First-principles data

- Cd<sub>3</sub>ZnS<sub>4</sub> [No. 166], under an applied pressure of 8 GPa: B1WC calculated smallest direct gap 1.051 eV, median energy of the optical transitions 5.849 eV